SbSe (Cmce)
functional: r2SCAN+D4
formation energy: -0.2 eV/atom